Simulation summary

crystal & system & functional & remark & result \\
\hline
a-GaZnO (Ga:Zn = 1:1) & O atom (bonded to 2 Ga and 1 Zn; 3.93 Å from the defect) at interstitial H (charge +1; as a hydroxyl; nearest metals Ga at 2.4 Å, Zn at 2.5 Å, Ga at 2.6 Å, Zn at 3.1 Å and Zn at 3.1 Å) & r²SCAN & such values missed their lab check; a learned potential made the glass; includes a lasting rearrangement of the glass & quadrupole coupling C_Q of ¹⁷O 5.27 MHz; field-gradient asymmetry η 0.56 \\
amorphous In-Zn oxide (In:Zn = 1:1) & O atom (bonded to 2 In and 2 Zn; 2.60 Å from the defect) at interstitial H (charge -1; as H on metal; nearest metals In at 1.8 Å, In at 1.9 Å, Zn at 2.9 Å, Zn at 3.0 Å and Zn at 3.2 Å) & HSE06 on r2SCAN geometries & such values missed their lab check; a learned potential made the glass; usually not the lowest form at this charge & quadrupole coupling C_Q of ¹⁷O 1.69 MHz \\
a-GaZnO (Ga:Zn = 1:2) & O atom (bonded to 2 Ga and 1 Zn; 2.56 Å from the defect) at interstitial H (charge -1; as H on metal; nearest metals Zn at 1.6 Å, Ga at 2.9 Å, Zn at 3.0 Å, Zn at 3.2 Å and Ga at 3.4 Å) & LAK on r2SCAN geometries & such values missed their lab check; a learned potential made the glass; usually not the lowest form at this charge & quadrupole coupling C_Q of ¹⁷O 5.36 MHz \\
a-GaZnO (Ga:Zn = 5:1) & O atom (bonded to 2 Ga and 1 Zn; 2.85 Å from the defect) at an O vacancy holding one H (charge +1; as H on metal; the missing O was bonded to 3 Ga; nearest metals Ga at 1.9 Å, Ga at 2.0 Å, Ga at 2.1 Å, Ga at 3.0 Å and Ga at 3.5 Å) & r²SCAN & such values missed their lab check; a learned potential made the glass & quadrupole coupling C_Q of ¹⁷O 5.40 MHz; field-gradient asymmetry η 0.40 \\
amorphous In-Ga-Zn oxide (In:Ga:Zn = 5:1:6) & O atom (bonded to 2 In and 2 Zn at 1.92 to 2.40 Å), defect-free, quenched sample 7 & r²SCAN & such values missed their lab check; a learned potential made the glass & quadrupole coupling C_Q of ¹⁷O 4.71 MHz; field-gradient asymmetry η 0.37 \\
a-InGaO (In:Ga = 1:5) & O atom (bonded to 1 In and 2 Ga; 2.99 Å from the defect) at interstitial H (charge -1; as H on metal; nearest metals Ga at 1.7 Å, In at 1.8 Å, Ga at 2.3 Å, In at 2.8 Å and Ga at 3.6 Å) & LAK on r2SCAN geometries & such values missed their lab check; a learned potential made the glass; usually not the lowest form at this charge & quadrupole coupling C_Q of ¹⁷O 4.65 MHz \\
amorphous In-Ga oxide (In:Ga = 1:2) & O atom (bonded to 1 In and 2 Ga; 3.31 Å from the defect) at an O vacancy holding two H (charge +2; as one H on metal and a hydroxyl; the missing O was bonded to 3 Ga; nearest metals Ga at 1.8 Å, Ga at 2.3 Å, Ga at 2.7 Å, Ga at 3.0 Å and Ga at 3.0 Å) & r²SCAN & such values missed their lab check; a learned potential made the glass & quadrupole coupling C_Q of ¹⁷O 4.67 MHz; field-gradient asymmetry η 0.26 \\
amorphous multicomponent oxide with In, Ga and Zn cations in a mole ratio of 1:4:1 & O atom (bonded to 3 Ga at 1.85 to 1.86 Å), undefected host, quenched structure no. 6 & r²SCAN & such values missed their lab check; a learned potential made the glass & quadrupole coupling C_Q of ¹⁷O 5.08 MHz; field-gradient asymmetry η 0.22 \\
amorphous multicomponent oxide with In, Ga and Zn cations in a mole ratio of 4:1:1 & O atom (bonded to 4 In; 3.89 Å from the defect) at an O vacancy (charge +2; the missing O was bonded to 3 In; nearest metals In at 2.3 Å, In at 2.4 Å, In at 2.8 Å, In at 3.6 Å and In at 3.6 Å) & LAK on r2SCAN geometries & such values missed their lab check; a learned potential made the glass; includes a lasting rearrangement of the glass & quadrupole coupling C_Q of ¹⁷O 4.00 MHz \\
amorphous In-Ga-Zn oxide (In:Ga:Zn = 1:2:1) & O atom (neighbours Ga at 1.95 Å (which has 4 O), Ga at 1.95 Å (4 O), In at 2.25 Å (5 O), Zn at 2.32 Å (4 O); 1.58 Å from the defect) at an O vacancy (charge +2; the missing O was bonded to 1 In, 1 Ga and 1 Zn; nearest metals Ga at 1.9 Å, Zn at 2.1 Å, In at 3.0 Å, In at 3.1 Å and In at 3.4 Å) & HSE06 on r2SCAN geometries & such values missed their lab check; a learned potential made the glass; the structure isn't a minimum in HSE06; includes a lasting rearrangement of the glass; the sign means little, as η is near 1 & quadrupole coupling C_Q of ¹⁷O 3.34 MHz; field-gradient asymmetry η 0.94 \\
a-InZnO (In:Zn = 1:5) & O atom (bonded to 4 Zn; 3.19 Å from the defect) at an O vacancy (charge +2; the missing O was bonded to 4 Zn; nearest metals Zn at 1.9 Å, Zn at 2.2 Å, Zn at 2.5 Å, Zn at 2.5 Å and Zn at 3.3 Å) & LAK on r2SCAN geometries & such values missed their lab check; a learned potential made the glass & quadrupole coupling C_Q of ¹⁷O -1.98 MHz \\
a-InGaO (In:Ga = 2:1) & O atom (bonded to 1 In and 2 Ga; 2.95 Å from the defect) at interstitial H (charge +1; as a hydroxyl; nearest metals Ga at 2.3 Å, In at 2.4 Å, Ga at 2.6 Å, In at 3.0 Å and In at 3.4 Å) & r²SCAN & such values missed their lab check; a learned potential made the glass & quadrupole coupling C_Q of ¹⁷O 5.58 MHz; field-gradient asymmetry η 0.79 \\
amorphous In-Ga-Zn oxide (In:Ga:Zn = 10:1:1) & O atom (bonded to 3 In at 2.02 to 2.11 Å), defect-free, quenched sample 5 & r²SCAN & such values missed their lab check; a learned potential made the glass & quadrupole coupling C_Q of ¹⁷O 5.03 MHz; field-gradient asymmetry η 0.09 \\
amorphous multicomponent oxide with In, Ga and Zn cations in a mole ratio of 3:1:1 & O atom (bonded to 1 In, 1 Ga and 1 Zn; 3.79 Å from the defect) at an O vacancy with one H 2.8 Å away (charge -1; as H on metal; the missing O was bonded to 3 In; the metals nearest to the vacant site are In at 1.6 Å, In at 1.8 Å, In at 2.3 Å, In at 3.2 Å and Ga at 3.6 Å) & LAK on r2SCAN geometries & such values missed their lab check; a learned potential made the glass; it may ionize in a larger cell; metals trap two of the electrons, and in HSE06 such forms are almost never as stable as charge +1 & quadrupole coupling C_Q of ¹⁷O 3.92 MHz \\
amorphous In-Ga-Zn oxide (In:Ga:Zn = 1:3:6) & O atom (bonded to 2 Ga and 1 Zn; 3.26 Å from the defect) at an O vacancy (charge 0; the missing O was bonded to 1 In, 1 Ga and 2 Zn; nearest metals In at 1.6 Å, Ga at 1.9 Å, Zn at 2.1 Å, Zn at 2.1 Å and Zn at 3.5 Å) & LAK on r2SCAN geometries & such values missed their lab check; a learned potential made the glass & quadrupole coupling C_Q of ¹⁷O 3.76 MHz \\
amorphous multicomponent oxide with In, Ga and Zn cations in a mole ratio of 2:3:1 & O atom (bonded to 1 In, 2 Ga and 1 Zn; 3.35 Å from the defect) at interstitial H (charge -1; as H on metal; nearest metals In at 1.9 Å, In at 2.0 Å, Ga at 3.0 Å, Ga at 3.2 Å and In at 3.4 Å) & r²SCAN & such values missed their lab check; a learned potential made the glass; the structure isn't a minimum in HSE06; usually not the lowest form at this charge & quadrupole coupling C_Q of ¹⁷O 5.06 MHz; field-gradient asymmetry η 0.46 \\